Compound	Symmetry	Method	Result
K3LuV2O8	P2_1/m	r2SCAN	principal component of the electric field gradient at the lutetium site -5.75 ×10²¹ V/m²; asymmetry parameter of the electric field gradient at Lu 0.49; modulus of the lutetium nuclear quadrupole coupling e²Qq/h 485 MHz; highest pure quadrupole resonance frequency of lutetium 101 MHz
Fe2CoPtN	P4/mmm	r2SCAN	Co–N nearest-neighbor distance 1.88 angstrom; Fe–N nearest-neighbor distance 1.94 angstrom; Fe–Pt nearest-neighbor distance 2.70 angstrom